First-principles data

RPBE on r²SCAN+rVV10 geometries predicts that an MFM capacitor at 0 V (ferroelectric: Pca21 ZrO<sub>2</sub> (001), both electrodes: Ni-terminated NiSi<sub>2</sub> (001)) (film thickness 8 cation planes, fluorite-structured NiSi<sub>2</sub> strained in-plane to match the film, atomically sharp interfaces, single-domain state, P measured from cubic fluorite) (remark: the same calculation in r2SCAN+rVV10 missed its lab check; the electrode is strained by up to 5.8%; includes any change in the interface's bonding) has a ferroelectric modulation of the electron barrier height (polarisation away from minus towards the electrode) of -0.14 eV.
HSE06 predicts that the Re<sub>Ga</sub> defect in gallium nitride GaN (remark: spin-orbit coupling matters here, and is left out; less sure for a partly filled d or f shell; the host's gap may be too narrow) has a charge-state transition level (+2/+3) referenced to the VBM of 0.49 eV, a charge-state transition level (+2/+3) under the CBM of 2.72 eV, a charge-state transition level (+1/+2) referenced to the VBM of 2.03 eV, a charge-state transition level (+1/+2) under the CBM of 1.19 eV, a charge-state transition level (0/+1) referenced to the VBM of 2.86 eV and a charge-state transition level (0/+1) under the CBM of 0.35 eV.